Computed values

[r2SCAN] Ta4Cr, (100) film, about 7 Å thick ({210} on the underlying cubic axes), with V for the outermost Ta (remark: doubtful): maximum local spin moment = 2.773 μ_B
[HSE06] manganese rhodium germanide Mn2Rh3Ge, film with its surfaces parallel to the (010) planes, ~13 Å thick, indexed on the ordered crystal's axes: net spin moment = 1.61 μB/atom
[HSE06] hexagonal barium ruthenium nitride Ba3RuN3 (space group P6_3/m), neutral point defect V_Ru, 28-atom cell, chemical potentials of the pure elements (remark: doubtful: it includes the strain energy of another functional's geometry): ΔE_f = 3.05 eV
[PBEsol] trigonal intermetallic CaScCu2Ga2 (space group P-3m1): near-Fermi-level density of states (DOS, window half-width ≈ 0.4 eV) = 0.499 states/eV per atom
[HSE06] monoclinic bismuth titanium oxide Bi2Ti2O7 (space group C2/m): calculated electronic band gap = 3.79 eV; vs measured: Bi2Ti2O7 (pyrochlore, Fd-3m): band gap = 2.8 eV (approximate)
[r²SCAN+rVV10] rhombohedral barium strontium calcium telluride Ba4Sr3CaTe8 (space group R-3m): CBM effective mass = 0.37 m₀
[r2SCAN] LaAgCdP2 (space group P3m1), Mg substituting for Ag, 1 in 9 (remark: doubtful): substitutional energy = -0.57 eV
[r2SCAN] cubic intermetallic NiSn2 (space group Fm-3m): near-Fermi-level density of states (DOS, window half-width ≈ 0.4 eV) = 0.425 states/eV per atom
[N12] orthorhombic intermetallic TaRhNi2 (space group Amm2), neutral point defect C_i, simulation box of 32 atoms: near-Fermi-level density of states (DOS, window half-width ≈ 0.4 eV) = 0.518 states/eV per atom
[PBEsol+DMFT] monoclinic tin manganese telluride Sn2MnTe4 (space group C2/m), (110) face, film 11.7 angstroms in thickness: long-time d-shell moment in the paramagnet (maximum over sites) = 3.848 μ_B, largest instantaneous d-shell magnetic moment = 3.954 μ_B
[r²SCAN+D3(BJ)] tetragonal intermetallic YRhAu2 (space group I-4m2), neutral point defect Y_Au (site 2 of 2), simulation box of 32 atoms: near-Fermi-level density of states (DOS, window half-width ≈ 0.4 eV) = 0.389 states/eV per atom
[r2SCAN] cubic titanium rhodium boride Ti2Rh6B (space group Fm-3m), point defect Nb_Ti, site fraction 1/8: substitutional energy = 0.61 eV
[r2SCAN] monoclinic intermetallic V6Mo (space group C2/m), (100) face, film 8.9 angstroms in thickness: average nearest-neighbor distance = 2.453 Å, slab thickness between the outermost nuclei = 7.611 Å, minimum distance between any two atoms = 2.278 Å
[r2SCAN] Cr2Co3Ni3 (space group Pmmm): lattice parameter a = 3.482 Å, unit cell dimension b = 3.503 Å, unit-cell edge length c = 7.205 Å
[r2SCAN] Rb9BaCu2Sb4 (space group Cm), close pair (remark: doubtful: it includes the strain energy of another functional's geometry): E_int of the pair (< 0 for attraction) = -0.522 eV
[HSE06+D3] Ga4TeSe2S (space group P2/m): average distance from Ga to its 4 nearest neighbors = 2.471 Å
[SevenNet-l3i5 (machine-learned potential)] tetragonal intermetallic SmZn2Al2 (space group I4/mmm) (remark: not the ground state): bulk elastic modulus = 81 GPa
[PET-OMAD-S (machine-learned potential)] Hf5NbIn2 (space group I4/mmm), (100) surface, 4.3 Å film: specific surface energy = 1.44 J m⁻²
[PBEsol] monoclinic intermetallic NiPd3Pt4Sn4 (space group Cm) (remark: doubtful: a label or description may not fit the structure that was computed): mixing enthalpy with respect to P21/m PdPtSn and P21/m NiPtSn = 18.65 meV per atom
[rVV10] monoclinic PtNb2S4Se2 (space group C2/m), two-dimensional crystal, 1-layer-thick film: cleavage energy E_cl = 0.45 J m⁻²
[r²SCAN+rVV10] hexagonal yttrium platinum germanide YPt2Ge (space group P6_3/mmc): near-Fermi-level density of states (DOS, window half-width ≈ 0.4 eV) = 0.360 states/eV per atom
[PBEsol] Be2Ru (space group P63/mmc), (10-10) surface, 11.2 Å film: electron work function = 4.72 eV
[r2SCAN] trigonal hafnium iron selenide Hf6FeSe2 (space group P31m), point defect P_Se, site fraction 1/6: near-Fermi-level density of states (DOS, window half-width ≈ 0.4 eV) = 0.604 states/eV per atom
[HSE12s] zinc telluride ZnTe, point defect Pt_Zn, site fraction 1/16: calculated widest gap in the density of states around E_F = 1.197 eV; vs measured: undoped ZnTe (F-43m): band gap = 2.3 eV (300 K)